DFT results

cubic Fe₆PtNi (Fm3̄m) by GGA-PBEsol -> formation energy 0.0 eV per atom
orthorhombic Nb₂MoWS₈ (Pmm2) by HSE06+D3(BJ) (remark: doubtful: it includes the strain energy of another functional's geometry) -> formation energy -1.1 eV per atom
orthorhombic Fe₅Ru₄Si₃ (Imm2) by GGA-PBEsol -> formation energy -0.4 eV per atom
tetragonal VRu₃ (I4/mmm) by optPBE-vdW -> formation energy -0.1 eV per atom
post-perovskite manganese metagermanate by vdW-DF-cx (remark: not the ground state; doubtful: it includes the strain energy of another functional's geometry) -> formation energy -1.6 eV per atom
triclinic ZrVMo₂N₄ (P1̄) by PET-OMAD-S (machine-learned potential) -> formation energy -1.0 eV per atom
orthorhombic C₂H₆Cl₅TaSe (Cmc2₁) by rVV10 -> formation energy -0.7 eV per atom
trigonal In₅AlAs₄Sb₂ (P3m1) by r²SCAN -> formation energy -0.3 eV per atom
rhombohedral Y₃Pd₂Mg₇ (R3̄m) by r²SCAN -> formation energy -0.3 eV per atom
monoclinic ZrTiSe₂S₂ (P2/m) by DFT-LDA (remark: doubtful: it includes the strain energy of another functional's geometry) -> formation energy -1.4 eV per atom
tetragonal Ba₄Rh₂Au₂CN (I4/mmm) by r2SCAN+SOC (remark: doubtful: it includes the strain energy of another functional's geometry) -> formation energy -0.6 eV per atom
monoclinic CoAlCl₆ (C2/m) by SevenNet-l3i5 (machine-learned potential) (remark: doubtful: it includes the strain energy of another functional's geometry) -> formation energy -1.0 eV per atom
tetragonal Ti₅Pt₄Au (P4/mmm) by GGA-PBEsol -> formation energy -0.8 eV per atom
monoclinic Cd₃ZnHg₂O₆ (C2/m), C2/m-ordered, unlike-pair fraction 33% by r²SCAN -> formation energy -1.0 eV per atom
orthorhombic Cu₂GeS₂Te (Imm2) by WC -> formation energy -0.2 eV per atom
CaPtGe2 (R-3m) by vdW-DF3-opt1 -> formation energy -0.7 eV per atom
hexagonal ScAgZn₄ (P6₃mc) by DFT-LDA (remark: doubtful: it includes the strain energy of another functional's geometry) -> formation energy -0.2 eV per atom
HfFeAuSi2 (I-4m2) by DFT-LDA -> formation energy -0.4 eV per atom
Mn2CSb (P63/mmc) by rev-vdW-DF2 -> formation energy 0.1 eV per atom
monoclinic Rb₆GaBAs₄ (C2) by PET-MAD-S 1.6+D3(BJ) (machine-learned potential) -> formation energy -0.5 eV per atom
orthorhombic Ag₇Cu (Fmmm) by HSE -> formation energy 0.0 eV per atom
orthorhombic Lu₂TiNbO₇ (Cmcm) by r²SCAN -> formation energy -3.3 eV per atom
tetragonal ScRhSnAl₄ (P4/mmm) by GGA-PBEsol -> formation energy -0.6 eV per atom
LaGaH4F2 (I4/mmm) by GGA-PBEsol -> formation energy -1.1 eV per atom
tetragonal NiAg₆ (I4/mmm) by r²SCAN (remark: doubtful: it includes the strain energy of another functional's geometry) -> formation energy 0.1 eV per atom
cubic ZrAgF₆ (Fm3̄m) by PET-MAD-S 1.6 (machine-learned potential) -> formation energy -2.9 eV per atom
hexagonal W₂TiSe₆ (P6̄m2) by r²SCAN (remark: doubtful: it includes the strain energy of another functional's geometry) -> formation energy -0.8 eV per atom
Mn2NiIn3 (P4/mmm) by LAK (remark: doubtful: it includes the strain energy of another functional's geometry) -> formation energy 0.1 eV per atom
orthorhombic Au₂CdSiSe₄ (Pmn2₁) by DFT-LDA (remark: doubtful: it includes the strain energy of another functional's geometry) -> formation energy -0.2 eV per atom
monoclinic LaFeIrSi₂ (C2) by r²SCAN -> formation energy -0.8 eV per atom
orthorhombic Ca₃LaS₄ (Cmmm) by GGA-PBEsol -> formation energy -2.2 eV per atom
monoclinic ordered Mg₀.₂₅Cd₀.₇₅Se (C2/m) by optPBE-vdW -> formation energy -0.7 eV per atom